Calculated properties

compound	case	method	remark	segregation energy ΔE_seg (zero for Y at the film centre, negative = more stable) [eV per Y]
a free-standing (0001) film of 6 cation layers cut from hexagonal (P-3m1) La2O3	indexed on a 3.9 × 3.9 × 6.1 Å cell, 2×2 cell, bare, doped with 1 Y for La per 53 Å² cell, dopants in the outermost cation layer	LDA on r²SCAN+rVV10 geometries	the same calculation in r2SCAN+rVV10 missed its lab check	0.312
6-cation-layer unsupported (101) slab of anatase TiO2 (space group I41/amd)	2×1, bare, 1 Y for Ti and 1 interstitial H per cell (39 Å²), dopants in the topmost cation layer	one-shot HSE06 on r²SCAN+rVV10 orbitals and geometries	the same calculation in r2SCAN+rVV10 missed its lab check	-0.712
isolated slab with 6 metal-atom layers built from bulk ferroelectric Pca21 HfO2 in the (100) orientation	c-polar, 1×2 surface cell (51 Å²), clean faces, 1 Y_Hf + 1 H_i, both at the second cation layer	PBEsol on r²SCAN+rVV10 geometries	the same calculation in r2SCAN+rVV10 missed its lab check; includes a move of the H to the surface; the doped film is only metastable with the dopants in the middle	-0.969